Computed values

| compound | functional | Ec(In₀.₃₇₅Al₀.₄₃₇₅Ga₀.₁₈₇₅Sb) - Ec(GaSb) [eV] | Ev(GaSb) - Ev(In₀.₃₇₅Al₀.₄₃₇₅Ga₀.₁₈₇₅Sb) [eV] | computed bandgap of GaSb [eV] | computed bandgap of In₀.₃₇₅Al₀.₄₃₇₅Ga₀.₁₈₇₅Sb [eV] |
|---|---|---|---|---|---|
| GaSb/In0.375Al0.4375Ga0.1875Sb on GaSb(001) | HSE06 + SOC | 0.308 | 0.071 | 0.589 | 0.969 |